Compound  Symmetry  System  Theory  Remark  Result
Mg1 S2 Se1 Zn2  P3m1  V_Mg (q = 0) defect, 24-atom cell, from the pure elements  SevenNet-0 (machine-learned potential)  -  defect formation enthalpy ΔHf 4.54 eV
cubic BAs  F-43m  (110) surface, 5.1 Å film  GGA-PBE  -  workfunction 5.50 eV
Co2 Fe1  P-3m1  (0001) surface, 18.2 Å film  GGA-PBEsol  -  workfunction 5.16 eV
O6 Pb2 Sc1 Ta1  Amm2  -  GGA-PBEsol  -  lattice parameter a 8.086 Å; cell length b 5.762 Å; lattice parameter c 5.839 Å
C54 titanium digermanide  Fddd  (100) surface, 6.3 Å film  WC  doubtful: it includes the strain energy of another functional's geometry  γ_surf 1.78 J m⁻²
Mg1 Te3 Zn2  Imm2  (100) surface, 8.7 Å film  LDA  -  ionization potential 5.60 eV
Bi1 Mn1 Sb1 Te4  R3m  2D sheet, 1 layer  PBE+D3(BJ)  -  ionization potential 4.46 eV
Be1 Mg2 S2 Se1  P3m1  Se_S (q = 0) defect (next to 3 Be and 1 Mg), 24-atom cell, from the pure elements  MACE-MPA-0 (machine-learned potential)  -  defect formation enthalpy ΔHf -0.03 eV